W(110)-supported Ru3 cluster, lowest-energy non-flat-lying structure; r2SCAN+rVV10; shortest Ru-Ru distance within the cluster 2.38 Å; shortest distance to a surface W atom 2.44 Å; net Bader charge on the cluster -0.99 e; net Hirshfeld spin moment on the cluster 2.8 μB; adhesion energy against the free cluster frozen in this shape (positive if bound) 10.11 eV
Ru_5 on O-terminated TiN(111), O filling every site of the next N layer, lowest-energy non-flat-lying structure; r2SCAN+rVV10 (remark: an idealized termination); shortest Ru-Ru distance within the cluster 2.27 Å; shortest distance to a surface O atom 2.03 Å; net Bader charge on the cluster 1.54 e; net Hirshfeld spin moment on the cluster 5.8 μB; adhesion energy against the free cluster frozen in this shape (positive if bound) 4.94 eV
a 6-atom Ru cluster on bare α-Al2O3(0001), lowest flat-lying form; r2SCAN+rVV10 (remark: the flat form isn't level); shortest Ru-Ru distance within the cluster 2.32 Å; shortest distance to a surface O atom 2.10 Å; net Bader charge on the cluster -0.27 e; net Hirshfeld spin moment on the cluster 7.8 μB; adhesion energy against the free cluster frozen in this shape (positive if bound) 7.99 eV
a 2-atom Ru cluster on monolayer 1T-PtSe2, lowest heaped or upright form; r2SCAN+rVV10; shortest Ru-Ru distance within the cluster 2.21 Å; shortest distance to a surface Se atom 2.40 Å; net Bader charge on the cluster 0.34 e; net Hirshfeld spin moment on the cluster 3.3 μB; adhesion energy against the free cluster frozen in this shape (positive if bound) 2.81 eV
supported Ru_6 cluster on bare GaN(10-10), lowest-energy non-flat-lying structure; r2SCAN+rVV10; shortest Ru-Ru distance within the cluster 2.23 Å; shortest distance to a surface N atom 1.98 Å; net Bader charge on the cluster 0.61 e; net Hirshfeld spin moment on the cluster 3.0 μB; adhesion energy against the free cluster frozen in this shape (positive if bound) 9.98 eV
Pt(111)-supported Ru2 cluster, most stable isomer lying flat on the surface; r2SCAN+rVV10 (remark: its magnetic state differs between methods); shortest Ru-Ru distance within the cluster 2.35 Å; shortest distance to a surface Pt atom 2.47 Å; net Bader charge on the cluster 0.71 e; net Hirshfeld spin moment on the cluster 4.0 μB; adhesion energy against the free cluster frozen in this shape (positive if bound) 7.15 eV
supported Ru_6 cluster on a single layer of WSe2, lowest-energy non-flat-lying structure; r2SCAN+rVV10 (remark: its magnetic state differs between methods); shortest Ru-Ru distance within the cluster 2.48 Å; shortest distance to a surface Se atom 2.33 Å; net Bader charge on the cluster 0.43 e; net Hirshfeld spin moment on the cluster 9.3 μB; adhesion energy against the free cluster frozen in this shape (positive if bound) 4.48 eV
3-atom Ru nucleus on a substrate-free MoS2 monolayer with one S vacancy for every 16 top S sites, most stable isomer lying flat on the surface; r2SCAN+rVV10; shortest Ru-Ru distance within the cluster 2.29 Å; shortest distance to a surface S atom 2.32 Å; net Bader charge on the cluster 0.53 e; net Hirshfeld spin moment on the cluster 3.6 μB; adhesion energy against the free cluster frozen in this shape (positive if bound) 6.66 eV